First-principles data

r2SCAN-D4//ωB97X-D3(BJ) run on gas-phase abstraction Cu(iPr-amd) + H → Cu(CH3CH(CH2)NC(CH3)NCH(CH3)CH3) + H2, iPr-amd: N,N'-diisopropylacetamidinate (remark: the same calculation in ωB97M-V missed its lab check on activation energies) finished: ΔH‡ (298 K, doublet path, vs. separated reactants) = -56.1 kJ mol⁻¹
r2SCAN-D4//PBE0-D3(BJ) run on gas-phase reaction Sn(NEt2)4 + HF → SnF(NEt2)3 + HNEt2 (remark: not checked against measurements; the reactants first form a complex; the barrier from the reactants' complex may be much higher) finished: enthalpy of activation at 298 K (one step, relative to separated reactants) = -66.1 kJ mol⁻¹
ωB97M-V//PBE0-D3(BJ) run on the gas-phase reaction TaHCl4 → TaCl3 + HCl (remark: not checked against measurements; the program warned about an electronic state) finished: ΔH‡_298K for a single step = 236.2 kJ mol⁻¹, activation Gibbs energy ΔG‡ at 298 K and 1 bar for a single step = 230 kJ mol⁻¹, activation Gibbs energy ΔG‡ at 500 K and 1 bar for a single step = 229 kJ mol⁻¹, activation Gibbs energy ΔG‡ at 700 K and 1 bar for a single step = 228 kJ mol⁻¹
r2SCAN-D4//ωB97X-D3(BJ) run on Al(CH₃)₂Cl + N₂H₄ → Al(NH₂NH)(CH₃)Cl + CH₄ (gas-phase protonolysis) (remark: the same calculation in ωB97M-V missed its lab check on activation energies) finished: H(TS) − H(separated reactants) at 298 K on the singlet (S = 0) surface = -6.4 kJ mol⁻¹